When hexagonal MoRuGe (space group P-6m2) is calculated with MACE-MPA-0 (machine-learned potential), the K_0 is 304 GPa.
When rhombohedral Sr3Pd7Al2 (space group R-3m) is calculated with PET-OMat-S (machine-learned potential), the K_0 is 79 GPa.
When monoclinic Cu2In2SeS3 (space group C2) is calculated with PET-OMat-S (machine-learned potential), the K_0 is 61 GPa.
We ran PET-OMat-S (machine-learned potential) on trigonal ZrNbCAs (space group P-3m1) and found that its K_0 is 179 GPa.
We ran r2SCAN on tetragonal Cs2InBr5 (space group P4/mmm) and found that its K_0 is 11 GPa.
When tetragonal Sc2Pt10SbAs (space group I4/mmm) is calculated with PBEsol, the K_0 is 205 GPa.
When ScPd5Ag2 (space group I4/mmm) is calculated with MACE-MPA-0 (machine-learned potential), the K_0 is 117 GPa.
We ran PBEsol on triclinic SnGe2SiSeS7 (space group P1) and found that its K_0 is 20 GPa.
We ran rVV10 on cubic antiperovskite Na3TeH and found that its K_0 is 25 GPa.
When triclinic K3NaH4S4 (space group P1) is calculated with PET-OMAD-S (machine-learned potential), the K_0 is 9 GPa.
When Ga2Si2O7 (space group C2/m) is calculated with r2SCAN, the K_0 is 191 GPa.
When monoclinic Cd4ZnHgSe5Te (space group Cm) is calculated with Stillinger-Weber (force field), the K_0 is 54 GPa.